According to the study of a defect (r2SCAN, against HSE06's band edges), the Zn_i defect in TaAlO4 (space group C2/m, no. 12) has a defect formation energy at mid-gap under the most favorable growth conditions of 0.35 eV and an interstitial E_f at E_F = E_g/2 (elemental chemical potential) of 0.35 eV. According to the study of a defect (r2SCAN+rVV10, against HSE06's band edges), interstitial Ni in BiSbTe3 (space group P2/m) has a defect formation energy at mid-gap under the most favorable growth conditions of 1.20 eV and an interstitial E_f at E_F = E_g/2 (elemental chemical potential) of 0.70 eV. According to the study of a defect (r2SCAN, against HSE06's band edges, with one trapped carrier's self-interaction removed), Na on In's site in zinc-blende InP (space group F-43m) has a defect formation energy at mid-gap under the most favorable growth conditions of 2.42 eV. At the the study of a defect (r2SCAN+rVV10, against HSE06's band edges) level, interstitial Fe in WSe2 (space group P63/mmc) shows a defect formation energy at mid-gap under the most favorable growth conditions of 2.52 eV and an interstitial E_f at E_F = E_g/2 (elemental chemical potential) of 2.52 eV. At the the study of a defect (r2SCAN, against HSE06's band edges) level, the In_i defect in GaO (space group Imm2, no. 44) shows a defect formation energy at mid-gap under the most favorable growth conditions of 1.73 eV and an interstitial E_f at E_F = E_g/2 (elemental chemical potential) of 1.73 eV. According to the study of a defect (r2SCAN+rVV10, against HSE06's band edges), the N_Se defect in Sb2Se2S (space group R-3m, no. 166) has a defect formation energy at mid-gap under the most favorable growth conditions of 2.40 eV. According to the study of a defect (r2SCAN, against HSE06's band edges), the Li_i defect in ilmenite-type ZnGeO3 has a defect formation energy at mid-gap under the most favorable growth conditions of -0.05 eV and an interstitial E_f at E_F = E_g/2 (elemental chemical potential) of -2.55 eV. According to the study of a defect (r2SCAN, against HSE06's band edges), interstitial Na in Si2ON2 (space group Cmc21) has a defect formation energy at mid-gap under the most favorable growth conditions of 0.13 eV and an interstitial E_f at E_F = E_g/2 (elemental chemical potential) of -0.64 eV. According to the study of a defect (r2SCAN+rVV10, against HSE06's band edges, with one trapped carrier's self-interaction removed), the P_Se defect in ordered MgTe0.5Se0.5 (space group R3m, no. 160) has a defect formation energy at mid-gap under the most favorable growth conditions of 0.71 eV. According to the study of a defect (r2SCAN, against HSE06's band edges, with one trapped carrier's self-interaction removed), O vacancy in ZrMoO5 (space group C2/c) has a defect formation energy at mid-gap under the most favorable growth conditions of -0.38 eV. According to the study of a defect (r2SCAN, against HSE06's band edges), the Si_i defect in orthorhombic WSnO4 has a defect formation energy at mid-gap under the most favorable growth conditions of 1.40 eV and an interstitial E_f at E_F = E_g/2 (elemental chemical potential) of -2.06 eV. At the the study of a defect (r2SCAN, against HSE06's band edges) level, interstitial Ga in FeSi-type RuSi (space group P213) shows a defect formation energy at mid-gap under the most favorable growth conditions of 5.28 eV and an interstitial E_f at E_F = E_g/2 (elemental chemical potential) of 4.99 eV. According to the study of a defect (r2SCAN, against HSE06's band edges), the W_Mg defect in ordered Mg0.75Cd0.25S (space group P-43m, no. 215) has a defect formation energy at mid-gap under the most favorable growth conditions of 2.95 eV. At the the study of a defect (r2SCAN, against HSE06's band edges) level, the Na_i defect in NiAs-type BaO (space group P63/mmc, no. 194) shows a defect formation energy at mid-gap under the most favorable growth conditions of 1.75 eV and an interstitial E_f at E_F = E_g/2 (elemental chemical potential) of 1.75 eV. According to the study of a defect (r2SCAN, against HSE06's band edges, with one trapped carrier's self-interaction removed), the In_Ti defect in tetragonal TiBaO3 (space group P4mm, no. 99) has a defect formation energy at mid-gap under the most favorable growth conditions of -0.35 eV and a formation energy of the defect on its preferred site (Fermi level at midgap, most favourable chemical potentials) of -0.35 eV. According to the study of a defect (r2SCAN, against HSE06's band edges), the Ga_i defect in perovskite GaYO3 (space group Pnma, no. 62) has a defect formation energy at mid-gap under the most favorable growth conditions of 3.63 eV and an interstitial E_f at E_F = E_g/2 (elemental chemical potential) of 3.63 eV. At the the study of a defect (r2SCAN, against HSE06's band edges) level, the Ne_i defect in baddeleyite-type TaON shows a defect formation energy at mid-gap under the most favorable growth conditions of 3.63 eV and an interstitial E_f at E_F = E_g/2 (elemental chemical potential) of 3.63 eV. At the the study of a defect (r2SCAN, against HSE06's band edges, with one trapped carrier's self-interaction removed) level, Cl on O's site in Zn2TiO4 (space group Imma) shows a defect formation energy at mid-gap under the most favorable growth conditions of 0.37 eV. According to the study of a defect (r2SCAN, against HSE06's band edges), the F_i defect in pyrochlore-type Sc2Si2O7 has a defect formation energy at mid-gap under the most favorable growth conditions of 3.44 eV and a formation energy of interstitial F at mid-gap, referenced to elemental F of 0.35 eV. According to the study of a defect (r2SCAN+rVV10, against HSE06's band edges, with one trapped carrier's self-interaction removed), the Ti_V defect in β-V2O5 has a defect formation energy at mid-gap under the most favorable growth conditions of 1.41 eV. At the the study of a defect (r2SCAN+rVV10, against HSE06's band edges) level, the Sb_Se defect in Zn2HgSe3 (space group Cc, no. 9) shows a defect formation energy at mid-gap under the most favorable growth conditions of 1.65 eV and a formation energy of the defect on its preferred site (Fermi level at midgap, most favourable chemical potentials) of 1.65 eV. At the the study of a defect (r2SCAN, against HSE06's band edges) level, the Mn_Si defect in wurtzite SiC shows a defect formation energy at mid-gap under the most favorable growth conditions of 2.59 eV. According to the study of a defect (r2SCAN, against HSE06's band edges), the Ag_i defect in MoIn6O12 (space group R-3, no. 148) has a defect formation energy at mid-gap under the most favorable growth conditions of 2.18 eV and an interstitial E_f at E_F = E_g/2 (elemental chemical potential) of 2.18 eV. At the the study of a defect (r2SCAN, against HSE06's band edges) level, interstitial Cd in PdSe2 (space group C2/c) shows a defect formation energy at mid-gap under the most favorable growth conditions of 1.59 eV and an interstitial E_f at E_F = E_g/2 (elemental chemical potential) of 0.24 eV. At the the study of a defect (r2SCAN, against HSE06's band edges) level, the Sb_Se defect in Cu3POSe3 (space group Cm, no. 8) shows a defect formation energy at mid-gap under the most favorable growth conditions of 1.74 eV and a formation energy of the defect on its preferred site (Fermi level at midgap, most favourable chemical potentials) of 1.74 eV. At the the study of a defect (r2SCAN+rVV10, against HSE06's band edges, with one trapped carrier's self-interaction removed) level, the Li_Hg defect in HgMg2Se3 (space group Cc, no. 9) shows a defect formation energy at mid-gap under the most favorable growth conditions of 0.34 eV. At the the study of a defect (r2SCAN, against HSE06's band edges) level, the Fe_B defect in B4C (space group Cm, no. 8) shows a defect formation energy at mid-gap under the most favorable growth conditions of 2.58 eV. At the the study of a defect (r2SCAN+rVV10, against HSE06's band edges) level, vanadium substituting for Ga in SnGa4Sb2Se (space group I-42m, no. 121) shows a defect formation energy at mid-gap under the most favorable growth conditions of 2.21 eV. At the the study of a defect (r2SCAN, against HSE06's band edges, with one trapped carrier's self-interaction removed) level, the F_i defect in MoCu2O4 (space group Fddd, no. 70) shows a defect formation energy at mid-gap under the most favorable growth conditions of -0.09 eV and an interstitial E_f at E_F = E_g/2 (elemental chemical potential) of -2.88 eV. At the the study of a defect (r2SCAN+rVV10, against HSE06's band edges) level, the Li_i defect in Bi2Te3 (space group C2/m, no. 12) shows a defect formation energy at mid-gap under the most favorable growth conditions of 0.35 eV and an interstitial E_f at E_F = E_g/2 (elemental chemical potential) of -1.54 eV. According to the study of a defect (r2SCAN, against HSE06's band edges), the Co_Si defect in diamond cubic Si has a defect formation energy at mid-gap under the most favorable growth conditions of 3.06 eV. According to the study of a defect (r2SCAN+rVV10, against HSE06's band edges), the H_i defect in Pb2SbI (space group R-3m, no. 166) has a defect formation energy at mid-gap under the most favorable growth conditions of 1.46 eV.